Computed values

Within RPBE//r2SCAN+rVV10, the reaction Zr* + F* + SiH4(g) → ZrH* + SiH3F(g) at a top Zr atom (originally bonded to 6 F; already out on the surface, 6.4 Å from its lattice site) on F-covered monoclinic ZrO<sub>2</sub>(-111), 18.0 F atoms/nm² (reconstructed surface, 1.33 nm² cell) (remark: not checked against measurements; includes a rearrangement of the surface; the surface has many rebuilt forms, and lower ones may exist; the surface is metastable, as it has a lower form) is found to have a ΔE<sub>rxn</sub> for the ligand-uptake step of 2.53 eV.

MeOH adsorbed on InP(100)-(2×2), ending in P dimers with one H each (coverage 0.72 per nm², intact) was studied in r2SCAN+rVV10, where its deformation energy of the substrate equals 0.03 eV, its molecular deformation energy on adsorption equals 0.02 eV, its E<sub>int</sub> between the deformed adsorbate and surface equals -0.55 eV, its change in nonlocal dispersion energy on adsorption equals -0.18 eV, its adsorption ΔZPE equals 0.03 eV and its maximum adsorbate vibrational wavenumber (harmonic approximation) equals 3713 1/cm.

A Cl atom (bonded to Si, and to Ti of the surface; one of 2 alike) of intact adsorbed SiCl2 on bare TiN(100) surface (θ = 0.86 nm⁻²) was studied in r2SCAN on r2SCAN+rVV10 geometries, where its Cl Bader charge (ground state) equals -0.78 e, its net Bader charge of the core-ionized chlorine atom, core-hole charge included equals -0.11 e and its extra electrons in the adsorbate's Bader volumes with the core hole relative to the ground state (overestimate of charge transfer) equals 0.56.

A Ga atom (bonded to 4 O; 3.74 Å from the defect) at interstitial H (charge -1; as a hydroxyl; nearest metals Ga at 2.5 Å, Ga at 2.8 Å, Ga at 2.8 Å, Ga at 2.8 Å and Zn at 3.2 Å) in amorphous ternary oxide containing gallium and zinc in a mole ratio of 5 to 1 was studied in LAK on r2SCAN geometries (remark: such values missed their lab check; a learned potential made the glass; metals trap two of the electrons), where its gallium-71 quadrupolar coupling C_Q equals -28.9 MHz.